Computed values

- Mg2Y3Al intermetallic (P-3m1, #164): optB86b-vdW volume 25 Å³/atom
- tialite (Al2TiO5): PET-OMAD-S+D3(BJ) (machine-learned potential) volume 10 Å³/atom
- Sr3Al2As4 (strontium aluminum arsenide) (C2/c, #15), (100)-plane biaxial strain: -0.75%: r2SCAN volume 27 Å³/atom
- BiSbSeTe2 (P2/m, #10): optB86b-vdW volume 32 Å³/atom
- Mn2CoGe (manganese cobalt germanide) (F-43m, #216), (001)-plane biaxial strain: -3%: PBEsol (remark: doubtful: the cell isn't fully relaxed) volume 11 Å³/atom
- CsKZn2P2 (cesium potassium zinc phosphide) (P-3m1, #164): PET-OMat-S (machine-learned potential) volume 27 Å³/atom
- La2LuAlS6 (lanthanum lutetium aluminum sulfide) (R3, #146): optB88-vdW volume 23 Å³/atom
- MgScCu2 intermetallic (P4/mmm, #123): PET-OMat-S (machine-learned potential) volume 17 Å³/atom
- RuTiCN (Amm2, #38): HISS volume 10 Å³/atom
- RhNiHg2 (P4/mmm): MACE-MPA-0 (machine-learned potential) (remark: doubtful: it relaxed to a cell whose proportions differ from the given one's by over 8%) volume 17 Å³/atom
- LuLiO2 (lutetium lithium oxide) (P63/mmc, #194): r2SCAN volume 14 Å³/atom
- In5Al2Sb7 (indium aluminum antimonide) (R3m, #160): PET-OMat-S (machine-learned potential) volume 35 Å³/atom
- Co2CuSi2 (cobalt copper silicide) (P4/mbm, #127): PBEsol volume 11 Å³/atom
- NaAg2TlCl6 (sodium silver thallium chloride) (R3, #146): vdW-DF3-opt2 volume 25 Å³/atom
- Ba2Ga4Te3Se5 (Pm, #6): BEEF-vdW volume 33 Å³/atom
- MoPd4 (R-3m): BEEF-vdW volume 16 Å³/atom